Computed values

HSE06 predicts that Lu on Hf's site in HfO2 (space group Pca21) (charge +1, spin 1, about C1 symmetry, nucleus: O with 2 Hf at 2.02 to 2.13 Å and 1 Lu at 2.39 Å, 2.96 Å from the atom with the most spin) (remark: a lower, rearranged state exists; the electron may be partly the host's own) has a ¹⁷O HFC principal value Aii (lowest in magnitude) of 9.72 MHz, a ¹⁷O HFC principal value Aii (second largest in magnitude) of 11.3 MHz, a ¹⁷O A-tensor eigenvalue of largest magnitude of -84.4 MHz and a core-polarization contribution to the ¹⁷O isotropic hyperfine coupling constant of 27.5 MHz.